DFT results

When SrFe2C2 in I4/mmm is calculated with MACE-MPA-0 (machine-learned potential), the elastic constant C44 is 28.13 GPa, the Poisson's ratio (Hill) is 0.296, the longitudinal acoustic velocity (polycrystalline average) is 6.054 km s⁻¹, the vt (polycrystal) is 3.259 km s⁻¹ and the Debye characteristic temperature from elastic data is 459.6 K. We ran PBEsol on RuGe2Al6 in P-62m and found that its B0 is 97 GPa. We ran rev-vdW-DF2 on HfZr3Br8 in R3m (remark: doubtful: it includes the strain energy of another functional's geometry) and found that its heat of formation is -1.5 eV/atom. We ran PBEsol on Ce2Fe3CoP4 in C222 (remark: doubtful) and found that its near-Fermi-level density of states (DOS, window half-width ≈ 0.4 eV) is 1.744 states/eV per atom. When Pt2CdB in P-3m1 is calculated with HSE12s, the computed band gap is 0.0 eV. When Zr4CdAg in P4/mmm is calculated with HSE06, the computed band gap is 0.0 eV. We ran PBEsol on WNbGeSi3 in Cm and found that its near-Fermi-level density of states (DOS, window half-width ≈ 0.2 eV) is 0.258 states/eV per atom, its GH is 158.4 GPa, its Young's modulus E in the Hill approximation is 374.9 GPa, its ħω_p (directional average) is 4.095 eV, its direction-averaged resistivity scaling figure of merit (ρ0λ) is 18.26 10⁻¹⁶ Ω m² and its Poisson's ratio (Hill) is 0.183. We ran PBEsol on LuIr3B2 in P6/mmm and found that its heat of formation is -0.7 eV/atom. When SrCdZn2In in Imm2 is calculated with HSE06, the cell volume per atom is 24 Å^3/atom. When HgAlSeBr in Cm is calculated with DD-r2SCANH, the computed band gap is 3.2 eV. When Tl2SBr5Cl in I4mm is calculated with r2SCAN (remark: doubtful), the hole effective mass mh* harmonically averaged over directions is 1.071 m₀. When ordered Sn0.6Si0.3Ge0.1 in R3m is calculated with GFN1-xTB (tight binding), the wavenumber of the lowest-lying optical phonon at the Brillouin zone centre (negative if imaginary) is 17.85 cm⁻¹.